Simulation summary

gas-phase reaction SiH$_{2}$Cl$_{2}$ + H$_{2}$ → SiH$_{3}$Cl + HCl by ωB97M-V//ωB97X-D3(BJ) => Eckart tunneling coefficient of the highest-lying transition state at 100 °C 1.6, Eckart tunneling coefficient of the highest-lying transition state at 200 °C 1.3, Eckart tunneling coefficient of the highest-lying transition state at 300 °C 1.2, Eckart tunneling coefficient of the highest-lying transition state at 400 °C 1.1
gas-phase abstraction channel Cu(dmap)2 + CH$_{3}$ → Cu(CH$_{3}$N(CH$_{3}$)CHCH(CH$_{3}$)O)(dmap) + CH$_{4}$, dmap: 1-dimethylamino-2-propoxide by ωB97M-V//ωB97X-D3(BJ) => Eckart tunneling coefficient of the highest-lying transition state at 100 °C 1.2, Eckart tunneling coefficient of the highest-lying transition state at 200 °C 1.1, Eckart tunneling coefficient of the highest-lying transition state at 300 °C 1.1, Eckart tunneling coefficient of the highest-lying transition state at 400 °C 1.1